First-principles data

Selenium substituting for oxygen in BaBi<sub>2</sub>O<sub>6</sub> (space group P-31m) (on 1 of 18 sublattice sites) was studied in optB88-vdW, where its theoretical max. energy gap near E<sub>F</sub> equals 0.663 eV and its theoretical gap between the highest occupied and lowest unoccupied levels equals 0.663 eV. Experimentally, undoped BaBi2O6 (P-31m) has an optical gap of 2.6 eV (diffuse reflectance).